According to r2SCAN meta-GGA, the Mo2Al (10-11) surface (space group P-3m1) (4.4 Å thick film) has a mean nearest-neighbour distance of 2.482 angstrom, a vertical distance between the film's topmost and bottommost nuclei of 3.227 angstrom and a minimum interatomic distance of 2.376 angstrom.
According to mBEEF, a thin (010)-oriented layer of Au2Ag6Sb (ca. 13 Å thick, in the ordered crystal's own setting) has a workfunction of 4.13 eV.
According to GGA-PBEsol, the (11-20) surface of AlB3As4 (space group R3m) (3.5 Å film) has an electron affinity χ of 4.13 eV.
At the SOGGA level, an isolated sheet of FeNb2S6 (space group C2/m) (2 monolayers) shows a workfunction of 5.58 eV.
At the WC level, Zr8N3O2 (space group C2/m) shows a DOS within ~0.4 eV of E_F of 0.528 states/eV per atom.
According to PET-OMAD-S (machine-learned potential), Zn4C4PN7 (space group P1) has a ΔE_f of -0.01 eV/atom.
According to r²SCAN+SOC, the Ca3AuIn3Ge2 (10-10) surface (space group P-62m) (19.0 Å thick film) (remark: doubtful: it includes the strain energy of another functional's geometry) has a surface energy per unit area of 0.85 J m-2.
At the r2SCAN meta-GGA level, Rb3HCl2 (space group P-3m1) (remark: doubtful) shows a directional harmonic mean hole mass ⟨1/m_h*⟩⁻¹ of 7.224 mₑ.